Formula & Space group & Functional & Result \\
\hline
CoAg2Cu & Pmm2 & PET-OMat-S (machine-learned potential) & shear modulus (Hill average) 31.51 GPa; Young's modulus (Hill average) 86.47 GPa; Poisson's ratio (Hill average) 0.372 \\
SnSiO4 & P63mc & rigid-ion Morse (force field) & shear modulus (Hill average) 23.58 GPa; Young's modulus (Hill average) 65.47 GPa; highest zone-centre vibration of the computed cell 1031 cm⁻¹; Poisson's ratio (Hill average) 0.388; longitudinal speed of sound in a polycrystal 7.058 km/s; transverse speed of sound in a polycrystal 3.018 km/s \\